DFT results

Q: What does r²SCAN give for the (10-11) surface of Ta5S8 in P63/mmc (ending in half a plane of S over 2 S and 4 Ta)?
A: The workfunction is 4.50 eV.

Q: What does r²SCAN give for the (100) facet of NiRhAs in P4/nmm (top layer NiRhAs, then NiRhAs)?
A: The workfunction is 4.88 eV.

Q: What does r²SCAN give for the (011) facet of Sc₈Ru₂Ga in Imm2 (top layer half a layer of Sc, then Ga)?
A: The workfunction is 3.42 eV.

Task: estimate the r²SCAN result for the (110) surface of Y5Ir2 in C2/c (ending in Y over Ir).
Answer: workfunction 2.97 eV

Q: What does r²SCAN give for the (111) facet of Ba₂InIrO₆ in Fm3̄m (top layer half a layer of In, then BaO₃)?
A: The workfunction is 4.23 eV.

Q: What does r²SCAN give for the (001) facet of arsenopyrite-type RuAsS (top layer As, then S)?
A: The workfunction is 5.02 eV.

Task: estimate the r²SCAN result for the (101) facet of YTiGe in P4/nmm (top layer Ti, then 2 Ge).
Answer: workfunction 3.66 eV

Task: estimate the r²SCAN result for the (101̄0) facet of V₆Ga₅ in P6₃/mmc (top layer V, then Ga).
Answer: workfunction 3.96 eV

Q: What does r²SCAN give for the (101) facet of CaAuSn in Imm2 (top layer half a layer of Ca, then 2 Au)?
A: The workfunction is 3.07 eV.

Q: What does r²SCAN give for the (100) facet of NbRuB in Pmma (top layer B, then Nb)?
A: The workfunction is 4.03 eV.

Q: What does r²SCAN give for the (101) facet of CuAl2-type Ta₂Ni (top layer Ta, then Ni)?
A: The workfunction is 4.33 eV.

Task: estimate the r²SCAN result for the (100) surface of Sc5Ge2Te2 in Cmce (ending in Te over 2 Sc).
Answer: workfunction 3.75 eV

Task: estimate the r²SCAN result for the (100) facet of Sc₅ZrNi₄ in P4/mmm (top layer 5 Sc, then ZrNi₄).
Answer: workfunction 3.36 eV

Q: What does r²SCAN give for the (101) facet of EuPd₂P₂ in I4/mmm (top layer Pd, then P)?
A: The workfunction is 4.82 eV.

Q: What does r²SCAN give for the (011) facet of Sc₃Sb₂Se in Immm (top layer half a layer of Se, then Sc)?
A: The workfunction is 3.66 eV.

Q: What does r²SCAN give for the (10-10) surface of Ba3CaIr2O9 in P-3m1 (ending in 2 O over BaIr)?
A: The workfunction is 4.86 eV.

Task: estimate the r²SCAN result for the (100) facet of Mn₂Ga₅ in P4/mbm (top layer half a layer of Ga, then Ga and Mn).
Answer: workfunction 4.44 eV

Q: What does r²SCAN give for the (001) surface of AlV2O4 in I41/amd (ending in Al over V2O4)?
A: The workfunction is 4.90 eV.

Q: What does r²SCAN give for the (111) surface of HoPdBi in F-43m (ending in Bi over Pd)?
A: The workfunction is 4.88 eV.

Task: estimate the r²SCAN result for the (101) facet of Sc₃Ni₂Si₄ in Pnma (top layer Ni, then Si).
Answer: workfunction 4.35 eV

Q: What does r²SCAN give for the (10-1) surface of Zr4CO in P2/m (ending in Zr over C)?
A: The workfunction is 3.24 eV.

Task: estimate the r²SCAN result for the (110) facet of Mn₃PdN antiperovskite (top layer 2 Mn, then MnPdN).
Answer: workfunction 3.86 eV

Task: estimate the r²SCAN result for the (11-21) surface of UPdGa in P-62m (ending in 2 Pd over 2 U).
Answer: workfunction 3.38 eV

Task: estimate the r²SCAN result for the (001) facet of LaMnCuGe₂ in I4̄m2 (top layer Ge, then MnCu).
Answer: workfunction 4.81 eV